First-principles data

crystal	symmetry	case	method	result
K2NaGeOF5	I4mm, tetragonal	-	HSE06 hybrid DFT	mass density 3.311 g/cc; average distance from each atom to its closest neighbor 2.078 angstrom; unit cell dimension a 5.825 angstrom; cell length c 8.419 angstrom; mean first-shell distance at the Ge site 1.703 angstrom
Cu5CoAl4	P4/mmm, tetragonal	-	DFT (PBEsol)	mass density 6.437 g/cc; average distance from each atom to its closest neighbor 2.521 angstrom; unit cell dimension a 3.033 angstrom; cell length c 13.59 angstrom; average Cu-site bond length (8 nearest neighbors) 2.540 angstrom
MnCo3Al2Ga2	P4/mmm, tetragonal	P4/mmm order with 25% unlike pairs	DFT (PBEsol)	mass density 7.569 g/cc; average distance from each atom to its closest neighbor 2.461 angstrom; unit cell dimension a 2.813 angstrom; cell length c 23.57 angstrom
La2Fe2O3S2	I4/mmm, tetragonal	spins alternating (101) planes	DFT (PBEsol)	mass density 6.100 g/cc; average distance from each atom to its closest neighbor 2.261 angstrom